Calculated properties

Formula & Symmetry & Functional & Calculated band gap [eV] \\
\hline
Sn2H2Cl4 & P21/c & GLLB-SC & 5.1 \\